We ran DFT-PBEsol on monoclinic Sn₂STe (space group Pm) (+1.5% biaxial strain in (010), no Poisson relaxation) and found that its strain energy is 2.451 meV/atom and its avg. in-plane stress (+ = tension) is 1.018 GPa. When rutile tin dioxide (+1.5% uniaxial deformation along [100]) is calculated with rigid-ion Morse (force field), the strain energy is 1.513 meV/atom and the uniaxial stress σ (positive in tension) is 2.739 GPa. We ran DFT (LDA) on monoclinic Hg₂CdTe₃ (space group C2) (ε_biax = +2.4% in the (001) plane) and found that its strain energy is 4.766 meV/atom and its avg. in-plane stress (+ = tension) is 1.060 GPa. We ran LDA+U on cubic zinc oxide (space group F-43m) (ε_biax = -1.5% in the (111) plane) and found that its strain energy is 4.802 meV/atom and its avg. in-plane stress (+ = tension) is -4.488 GPa. We ran revTPSS on AlB3Sb4 (space group P-43m) (+4.5% shear strain between [001] and [110]) and found that its strain energy is 8.238 meV/atom and its shear component of the stress tensor is 2.871 GPa. We ran DFT-PBE on orthorhombic W₂MoSi₆ (space group C222) (ε_biax = -0.5% in the (001) plane) and found that its strain energy is 0.907 meV/atom and its avg. in-plane stress (+ = tension) is -2.077 GPa. We ran DFT (LDA) on Li2TaNbO6 (space group R-3) (+1.2% biaxial strain in the (0001) plane) and found that its strain energy is 2.316 meV/atom and its avg. in-plane stress (+ = tension) is 3.005 GPa. When InAlAsSb (space group R3m) (-1.5% uniaxial strain along [0001], other dimensions held) is calculated with PET-OMAD-S (machine-learned potential), the strain energy is 1.999 meV/atom and the uniaxial stress σ (positive in tension) is -1.488 GPa. When hexagonal Na₂MgSn (space group P6₃/mmc) (ε_biax = +1.5% in the (0001) plane) is calculated with PET-OMat-S (machine-learned potential), the strain energy is 2.821 meV/atom and the avg. in-plane stress (+ = tension) is 1.040 GPa. When orthorhombic ZrSi₃O₈ (space group Fmm2) (+3% biaxial strain in (100), no Poisson relaxation) is calculated with DFT-PBEsol, the strain energy is 23.68 meV/atom and the avg. in-plane stress (+ = tension) is 6.147 GPa. We ran PET-OMAD-S (machine-learned potential) on rhombohedral Cr₂VWMn₄ (space group R-3m) (ε_biax = +1.5% in the (0001) plane) and found that its strain energy is 4.619 meV/atom and its avg. in-plane stress (+ = tension) is 4.307 GPa. When rhombohedral Fe₂CoMn (space group R3m) (ε_biax = -0.5% in the (0001) plane) is calculated with MEAM (force field), the strain energy is 0.562 meV/atom and the avg. in-plane stress (+ = tension) is -1.544 GPa. When tetragonal zinc selenide (space group P4/nmm) (ε_biax = -1.5% in the (001) plane) is calculated with r2SCAN+D3(BJ), the strain energy is 2.497 meV/atom and the avg. in-plane stress (+ = tension) is -1.228 GPa. When tetragonal Li₂PbSn (space group P4/mmm) (-1.5% uniaxial deformation along [110]) is calculated with vdW-DF-cx (remark: doubtful), the strain energy is 0.670 meV/atom. When monoclinic TaNbO₅ (space group P2/m) (ε_biax = +2.25% in the (001) plane) is calculated with DFT-PBE, the strain energy is 2.394 meV/atom and the avg. in-plane stress (+ = tension) is 1.155 GPa. When Hf2NbTi2C5 (space group Imm2) (-1% biaxial strain in the (001) plane) is calculated with PET-OMat-S (machine-learned potential), the strain energy is 3.902 meV/atom and the avg. in-plane stress (+ = tension) is -5.548 GPa. When rhombohedral In₆WO₁₂ (space group R-3) (+0.5% uniaxial deformation along [1-100]) is calculated with DFT-r2SCAN, the strain energy is 0.119 meV/atom and the uniaxial stress σ (positive in tension) is 0.793 GPa. When tetragonal CaSn₃Se₂S₂ (space group P4/mmm) (ε_biax = +2% in the (001) plane) is calculated with DFT-r2SCAN, the strain energy is 8.649 meV/atom and the avg. in-plane stress (+ = tension) is 2.550 GPa. When a two-dimensional crystal of PbZrBr₆ (under an in-plane biaxial strain of -3%) is calculated with DFT-r2SCAN, the strain energy is 6.539 meV/atom and the average in-plane stress σ2D (+ tensile, − compressive) is -0.603 N/m. We ran MACE-MPA-0 (machine-learned potential) on orthorhombic LaYAl₂O₆ (space group Imm2) (ε_biax = +0.5% in the (001) plane) and found that its strain energy is 0.636 meV/atom and its avg. in-plane stress (+ = tension) is 1.856 GPa. We ran GFN1-xTB (tight binding) on monoclinic HfTi₃O₈ (space group Cm) (shear strain of +2.4% between the [001] and [010] directions) and found that its strain energy is 0.735 meV/atom and its shear component of the stress tensor is 1.060 GPa. When cubic Pb₂HfTiO₆ (space group Fm-3m) (-1.2% uniaxial deformation along [110]) is calculated with DFT-PBEsol, the strain energy is 0.817 meV/atom and the uniaxial stress σ (positive in tension) is -1.948 GPa. When trigonal selenium (space group P3₂21) (ε_biax = -1.2% in the (0001) plane) is calculated with r2SCAN+rVV10, the strain energy is 0.532 meV/atom and the avg. in-plane stress (+ = tension) is -0.277 GPa. When orthorhombic tin selenide (space group Pnma) (+0.75% uniaxial deformation along [010]) is calculated with rev-vdW-DF2, the strain energy is 0.156 meV/atom and the uniaxial stress σ (positive in tension) is 0.345 GPa. When AsF5 (space group I4/m) (-0.5% biaxial strain in the (001) plane) is calculated with rev-vdW-DF2, the strain energy is 0.152 meV/atom and the avg. in-plane stress (+ = tension) is -0.126 GPa. When VGe3 (space group Pm-3n) (+0.75% uniaxial strain along [111]) is calculated with CHGNet 0.3.0 (machine-learned potential), the strain energy is -21.91 meV/atom and the uniaxial stress σ (positive in tension) is -8.420 GPa. When tetragonal BaNiS₂ (space group P4/nmm) (+2% uniaxial deformation along [110]) is calculated with PET-MAD-S 1.6 (machine-learned potential), the strain energy is 3.628 meV/atom and the uniaxial stress σ (positive in tension) is 2.637 GPa. We ran GFN1-xTB (tight binding) on LiBi8InTe14 (space group P2/m) (-4.5% uniaxial strain along [010], other dimensions held) and found that its strain energy is 18.20 meV/atom and its uniaxial stress σ (positive in tension) is -4.577 GPa. When orthorhombic BaSrAl₈ (space group Cmmm) (-0.8% uniaxial deformation along [100]) is calculated with SevenNet-0 (machine-learned potential), the strain energy is 0.114 meV/atom and the uniaxial stress σ (positive in tension) is -0.203 GPa. When fergusonite lanthanum niobate (space group C2/c) (ε_biax = +1.5% in the (001) plane) is calculated with optB88-vdW, the strain energy is 1.367 meV/atom and the avg. in-plane stress (+ = tension) is 0.895 GPa. We ran rigid-ion Morse (force field) on trigonal MgZnO₂ (space group P3m1) (under uniaxial strain of +2% in the [0001] direction, other dimensions fixed) and found that its strain energy is 2.226 meV/atom and its uniaxial stress σ (positive in tension) is 3.034 GPa. We ran DFT-PBEsol on tetragonal Sr₂Pb₂ZrSnTi₂O₁₂ (space group I4mm) (-3% biaxial strain in (110), no Poisson relaxation) and found that its strain energy is 29.52 meV/atom and its avg. in-plane stress (+ = tension) is -12.89 GPa.